We ran r²SCAN+U shifted to the HSE06 gap on NaCeSnCl6 in P-31c and found that its refractive index extrapolated to infinite wavelength is 1.75, its electronic contribution to the dielectric constant is 3.07, its refractive index n (λ = 589 nm) is 1.78, its static electronic birefringence is 0.019, its Δn at 589 nm is 0.019 and its Abbe number (νd) is 36.
We ran r²SCAN+rVV10 shifted to the HSE06 gap on C10H17Cl3CuN4O in P-1 and found that its refractive index extrapolated to infinite wavelength is 1.67, its electronic contribution to the dielectric constant is 2.78, its refractive index n (λ = 589 nm) is 1.70, its static electronic birefringence is 0.059, its Δn at 589 nm is 0.065 and its Abbe number (νd) is 21.
When C20H30N2O6P2 in P-1 is calculated with r²SCAN+rVV10 shifted to the HSE06 gap, the refractive index extrapolated to infinite wavelength is 1.67, the electronic contribution to the dielectric constant is 2.79, the refractive index n (λ = 589 nm) is 1.70, the static electronic birefringence is 0.232, the Δn at 589 nm is 0.274 and the Abbe number (νd) is 26.
We ran r²SCAN+U shifted to the HSE06 gap on MgCr2O(PO4)2 in Pnma and found that its refractive index extrapolated to infinite wavelength is 1.78, its electronic contribution to the dielectric constant is 3.16, its refractive index n (λ = 589 nm) is 1.81, its static electronic birefringence is 0.053, its Δn at 589 nm is 0.054 and its Abbe number (νd) is 41.
We ran r²SCAN+rVV10 shifted to the HSE06 gap on TlBaSBr in R3m and found that its refractive index extrapolated to infinite wavelength is 2.16, its electronic contribution to the dielectric constant is 4.67, its refractive index n (λ = 589 nm) is 2.27, its static electronic birefringence is 0.017, its Δn at 589 nm is 0.024 and its Abbe number (νd) is 14.
When Na2LiCdBr5 in Cmc21 is calculated with r²SCAN+rVV10 shifted to the HSE06 gap, the refractive index extrapolated to infinite wavelength is 1.82, the electronic contribution to the dielectric constant is 3.32, the refractive index n (λ = 589 nm) is 1.86, the static electronic birefringence is 0.017, the Δn at 589 nm is 0.018 and the Abbe number (νd) is 28.
When Ac2NI2Cl in Ibam is calculated with r²SCAN+rVV10 shifted to the HSE06 gap, the refractive index extrapolated to infinite wavelength is 2.21, the electronic contribution to the dielectric constant is 4.90, the refractive index n (λ = 589 nm) is 2.29, the static electronic birefringence is 0.041, the Δn at 589 nm is 0.047 and the Abbe number (νd) is 22.
We ran r²SCAN+rVV10 shifted to the HSE06 gap on GeSe2 in Ibam and found that its refractive index extrapolated to infinite wavelength is 2.47, its electronic contribution to the dielectric constant is 6.08, its refractive index n (λ = 589 nm) is 2.66, its static electronic birefringence is 0.334, its Δn at 589 nm is 0.351 and its E_onset (direct absorption, α = 1/μm) is 2.65 eV. When GeSe2 (phase not stated) is measured, the refractive index is 3.32 (at 589 nm, greatest principal value).
When CsUOBr4 in C2/m is calculated with r²SCAN+rVV10 shifted to the HSE06 gap, the refractive index extrapolated to infinite wavelength is 1.90, the electronic contribution to the dielectric constant is 3.59, the refractive index n (λ = 589 nm) is 1.95, the static electronic birefringence is 0.126, the Δn at 589 nm is 0.154 and the Abbe number (νd) is 22.
When C6H16Br4CuN2 in P-1 is calculated with r²SCAN+rVV10 shifted to the HSE06 gap, the refractive index extrapolated to infinite wavelength is 1.74, the electronic contribution to the dielectric constant is 3.03, the refractive index n (λ = 589 nm) is 1.88, the static electronic birefringence is 0.093, the Δn at 589 nm is 0.226 and the E_onset (direct absorption, α = 1/μm) is 2.17 eV.
When KAg2HfF8 in P-1 is calculated with r²SCAN shifted to the HSE06 gap, the refractive index extrapolated to infinite wavelength is 1.89, the electronic contribution to the dielectric constant is 3.58, the refractive index n (λ = 589 nm) is 1.37, the static electronic birefringence is 0.868, the Δn at 589 nm is 0.784 and the E_onset (direct absorption, α = 1/μm) is 1.25 eV.
We ran r²SCAN shifted to the HSE06 gap+SOC on TlH5P2O8 in C2/c and found that its refractive index extrapolated to infinite wavelength is 1.62, its electronic contribution to the dielectric constant is 2.62, its refractive index n (λ = 589 nm) is 1.64, its static electronic birefringence is 0.046, its Δn at 589 nm is 0.047 and its Abbe number (νd) is 51.
We ran r²SCAN shifted to the HSE06 gap on Sr4CrN4 in Pnma and found that its refractive index extrapolated to infinite wavelength is 2.36, its electronic contribution to the dielectric constant is 5.58, its refractive index n (λ = 589 nm) is 2.63, its static electronic birefringence is 0.039, its Δn at 589 nm is 0.085 and its E_onset (direct absorption, α = 1/μm) is 2.41 eV.
We ran r²SCAN+rVV10 shifted to the HSE06 gap on C22H24N4O10 in P-1 and found that its refractive index extrapolated to infinite wavelength is 1.76, its electronic contribution to the dielectric constant is 3.09, its refractive index n (λ = 589 nm) is 1.82, its static electronic birefringence is 0.483, its Δn at 589 nm is 0.585 and its Abbe number (νd) is 13.
When Sr2NiRhO6 in Fm-3m is calculated with r²SCAN+U shifted to the HSE06 gap, the refractive index extrapolated to infinite wavelength is 3.10, the electronic contribution to the dielectric constant is 9.63, the refractive index n (λ = 589 nm) is 3.63, the E_onset (direct absorption, α = 1/μm) is 1.27 eV, the theoretical absorption onset relative to the band gap is 0.13 eV and the E_onset (direct absorption, α = 10/μm) is 1.52 eV.
When K3Nd2YSe6 in C2/m is calculated with r²SCAN+rVV10 shifted to the HSE06 gap, the refractive index extrapolated to infinite wavelength is 2.28, the electronic contribution to the dielectric constant is 5.21, the refractive index n (λ = 589 nm) is 2.43, the static electronic birefringence is 0.132, the Δn at 589 nm is 0.182 and the Abbe number (νd) is 10.